Calculated properties

Compound & Functional & Remark & PKa at 25 °C \\
\hline
the aqueous equilibrium [CeCl(H2O)7]²⁺ ⇌ [CeCl(OH)(H2O)6]⁺ + H⁺ & PBE0-D3(BJ)/SMD//B3LYP-D4 with 12 explicit outer waters & the same calculation in ωB97M-V/SMD missed its lab check; the method's mean absolute error on like measurements is 2.2 log units & 8.2 \\